formula, space group, method, mean atomic volume [A^3/atom]
Ca4VF10, #12, r²SCAN+U, 13